We ran transition-state theory on optB88-vdW//r2SCAN+rVV10 on the reaction N-H* + Ru(dmbd)(CO)3 → N-Ru(CO)3(dmbd·H)* (Ru(dmbd)(CO)3 = tricarbonyl(2,3-dimethylbutadiene)ruthenium) on AlN(0001) with 75% of the surface Al atoms bearing NH2 and 25% bearing NH3 (1.00 nm² cell, gas at 10 Pa) (remark: r2SCAN+rVV10 missed its lab check on sticking probabilities; the polar slab has an unscreened field; with estimated vibrations) and found that its common logarithm of the forward reaction rate coefficient (per second, from the adsorbed state) at 250 °C is -9.8.
We ran transition-state theory on optB88-vdW//r2SCAN+rVV10 on the reaction Hf(OiPr)4 → Hf(OiPr)3* + OiPr* (Hf(OiPr)4 = tetraisopropoxohafnium) at a full inhibitor layer of acetylacetone (enol) (bound by Hacac → C5H7O2* + ½ H2; 2.7 per nm²) on W (110), bare (1.48 nm² cell, gas at 10 Pa) (remark: not checked against measurements; an unconfirmed saddle; with estimated vibrations) and found that its common logarithm of the forward reaction rate coefficient (per second, from the adsorbed state) at 250 °C is -17.7.
We ran transition-state theory on rev-vdW-DF2//r2SCAN+rVV10 on the reaction HfCp(NMe2)3 → C11H22HfN3* + H* (by C-H scission; HfCp(NMe2)3 = (cyclopentadienyl)tris(dimethylamido)hafnium) at a full inhibitor layer of butylphosphonic acid (bound by BuPO3H2 → PC4H10O3* + ½ H2; 5.7 per nm²) on bare Ru(0001) (1.57 nm² cell, gas at 10 Pa) (remark: not checked against measurements; a surface atom is drawn up, over an unknown barrier; from a constrained structure, not a true saddle; the reference layer relaxed to a lower form; with estimated vibrations) and found that its common logarithm of the forward reaction rate coefficient (per second, from the adsorbed state) at 250 °C is -73.9.
When the reaction HfCp2Me2 → Hf(C5H5)2Me* + Me* (HfCp2Me2 = bis(cyclopentadienyl)dimethylhafnium) on amorphous Al2O3 film surface with an areal OH density of 7.2/nm² (1.11 nm² cell, gas at 10 Pa) is calculated with transition-state theory on HSE06-D3(BJ)//r2SCAN+rVV10 (remark: r2SCAN+rVV10 missed its lab check on sticking probabilities; includes a surface proton's move; one patch of a glass that a learned potential made; other bonds change too; the slab has a lower form; with estimated vibrations), the common logarithm of the forward reaction rate coefficient (per second, from the adsorbed state) at 250 °C is 2.2.
When the reaction O-[C3H9Si]* + Ru(acac)2(CO)2 → O-Ru(acac)(CO)2* + [C3H9Si]acac (Ru(acac)2(CO)2 = bis(acetylacetonato)dicarbonylruthenium) at a full inhibitor layer of (dimethylamino)trimethylsilane (bound by SiMe3(NMe2) + H* → SiC3H9* + C2H7N; 2.8 per nm²) on amorphous SiO2 with 4.1 OH per nm² (1.45 nm² cell, gas at 10 Pa) is calculated with transition-state theory on rev-vdW-DF2//r2SCAN+rVV10 (remark: not checked against measurements; from a constrained structure, not a true saddle; one patch of a glass that a learned potential made; the slab has a lower form; with estimated vibrations), the common logarithm of the forward reaction rate coefficient (per second, from the adsorbed state) at 250 °C is -27.8.
We ran transition-state theory on rev-vdW-DF2//r2SCAN+rVV10 on the reaction HfCp(NMe2)3 → Hf(C5H5)(NMe2)2* + NMe2* (HfCp(NMe2)3 = (cyclopentadienyl)tris(dimethylamido)hafnium) at a full inhibitor layer of benzotriazole (bound by benzotriazole → C6H4N3* + ½ H2; 4.7 per nm²), less one molecule per cell, on Cu (111), bare (1.48 nm² cell, gas at 10 Pa) (remark: not checked against measurements; a surface atom is drawn up, over an unknown barrier; from a constrained structure, not a true saddle; the inhibitors move aside, over an unknown barrier; with estimated vibrations) and found that its common logarithm of the forward reaction rate coefficient (per second, from the adsorbed state) at 250 °C is -18.6.
When the reaction Mo(PhEt)2 → Mo(PhEt)* + PhEt* (Mo(PhEt)2 = bis(ethylbenzene)molybdenum) at a full inhibitor layer of ethanol (bound by EtOH → C2H5O* + ½ H2; 5.9 per nm²) on bare Mo(110) (1.54 nm² cell, gas at 10 Pa) is calculated with transition-state theory on rev-vdW-DF2//r2SCAN+rVV10 (remark: not checked against measurements; from a constrained structure, not a true saddle; the inhibitors move aside, over an unknown barrier; the top may be a constrained point on the way into the layer; with estimated vibrations), the common logarithm of the forward reaction rate coefficient (per second, from the adsorbed state) at 250 °C is -24.8.
When the reaction O-H* + Ru(PhEt)(Et-chd) → O-Ru(Et-chd)(PhEt·H)* (Ru(PhEt)(Et-chd) = (1-ethyl-1,4-cyclohexadiene)(ethylbenzene)ruthenium) on amorphous HfO2 film surface with an areal OH density of 6.7/nm² (1.19 nm² cell, gas at 10 Pa) is calculated with transition-state theory on ωB97M-V//r2SCAN+rVV10 (remark: r2SCAN+rVV10 missed its lab check on sticking probabilities; a lower path may exist; crowded by its periodic images; one patch of a glass that a learned potential made; with estimated vibrations), the common logarithm of the forward reaction rate coefficient (per second, from the adsorbed state) at 250 °C is -10.4.
When the reaction Mo(MeCp)(CO)2(NO) → C8H6MoNO3* + H* (by C-H scission; Mo(MeCp)(CO)2(NO) = dicarbonyl(methylcyclopentadienyl)(nitrosyl)molybdenum) on Cu2O(100) with 5.6 bridging OH per nm² (a model of copper's native oxide) (1.43 nm² cell, gas at 10 Pa) is calculated with transition-state theory on rev-vdW-DF2//r2SCAN+rVV10 (remark: this method missed its lab check on sticking probabilities; a lower path may exist; with estimated vibrations), the common logarithm of the forward reaction rate coefficient (per second, from the adsorbed state) at 250 °C is -3.2.
We ran transition-state theory on HSE06-D3(BJ)//r2SCAN+rVV10 on the reaction N-H* + Ru(tmm)(CO)3 → N-Ru(CO)3(tmm·H)* (Ru(tmm)(CO)3 = tricarbonyl(trimethylenemethane)ruthenium) at a full inhibitor layer of hexafluoroacetylacetone (enol) (bound by Hhfac + NH2* → C5HO2F6* + NH3; 1.7 per nm²) on non-crystalline Si3N4 with 4.3 surface NH2 and 4.3 surface NH per square nanometer (1.16 nm² cell, gas at 10 Pa) (remark: not checked against measurements; from a constrained structure, not a true saddle; its edge-sharing tetrahedra may be unusually reactive; one patch of a glass that a learned potential made; the slab has a lower form; with estimated vibrations) and found that its common logarithm of the forward reaction rate coefficient (per second, from the adsorbed state) at 250 °C is -15.0.
When the reaction [C6H6N]* + Ru(tmm)(CO)3 → [C6H6N]Ru(tmm)(CO)2* + CO (Ru(tmm)(CO)3 = tricarbonyl(trimethylenemethane)ruthenium) at a full inhibitor layer of aniline (bound by aniline + OH* → C6H6N* + H2O; 2.7 per nm²) on amorphous TiO2 film surface with an areal OH density of 4.1/nm² (1.46 nm² cell, gas at 10 Pa) is calculated with transition-state theory on optB88-vdW//r2SCAN+rVV10 (remark: not checked against measurements; an unconfirmed saddle; one patch of a glass that a learned potential made; with estimated vibrations), the common logarithm of the forward reaction rate coefficient (per second, from the adsorbed state) at 250 °C is -4.6.
When the reaction O-H* + Hf(NMe2)4 → O-Hf(NMe2)3* + HNMe2 (Hf(NMe2)4 = tetrakis(dimethylamido)hafnium) at a full inhibitor layer of butylphosphonic acid (bound by BuPO3H2 + OH* → PC4H10O3* + H2O; 4.5 per nm²) on hydroxylated monoclinic ZrO2(-111), with 4.5 bridging OH per nm² (1.33 nm² cell, gas at 10 Pa) is calculated with transition-state theory on optB88-vdW//r2SCAN+rVV10 (remark: not checked against measurements; from a constrained structure, not a true saddle; the reference layer relaxed to a lower form; with estimated vibrations), the common logarithm of the forward reaction rate coefficient (per second, from the adsorbed state) at 250 °C is -102.5.
We ran transition-state theory on optB88-vdW//r2SCAN+rVV10 on the reaction aniline → C6H6N* + H* (by C-H scission, with the H going to the surface's N) on clean TiN(100) surface (1.16 nm² cell, gas at 10 Pa) (remark: r2SCAN+rVV10 missed its lab check on sticking probabilities; with estimated vibrations) and found that its common logarithm of the forward reaction rate coefficient (per second, from the adsorbed state) at 250 °C is -0.8.
We ran transition-state theory on optB88-vdW//r2SCAN+rVV10 on the reaction O-H* + HfCpCl3 → O-HfCl3* + CpH (HfCpCl3 = trichloro(cyclopentadienyl)hafnium) on OH-terminated a-MoO3 (4.1 OH/nm²) as a model for molybdenum native oxide (1.46 nm² cell, gas at 10 Pa) (remark: r2SCAN+rVV10 missed its lab check on sticking probabilities; one patch of a glass that a learned potential made; with estimated vibrations) and found that its common logarithm of the forward reaction rate coefficient (per second, from the adsorbed state) at 250 °C is -0.8.
We ran transition-state theory on rev-vdW-DF2//r2SCAN+rVV10 on the reaction Si-H* + BCl3 → Si-BCl2* + HCl on Si(110):H with one Si–H bond per top-layer atom (1.25 nm² cell, gas at 10 Pa) (remark: this method missed its lab check on sticking probabilities; with estimated vibrations) and found that its common logarithm of the forward reaction rate coefficient (per second, from the adsorbed state) at 250 °C is -5.7.
We ran transition-state theory on rev-vdW-DF2//r2SCAN+rVV10 on the reaction O-H* + MoCl5 → O-MoCl4* + HCl at a full inhibitor layer of acetylacetone (enol) (bound by Hacac + OH* → C5H7O2* + H2O; 3.1 per nm²) on amorphous Ta2O5 with 4.7 OH per nm² (1.27 nm² cell, gas at 10 Pa) (remark: not checked against measurements; one patch of a glass that a learned potential made; the slab has a lower form; with estimated vibrations) and found that its common logarithm of the forward reaction rate coefficient (per second, from the adsorbed state) at 400 °C is 3.9.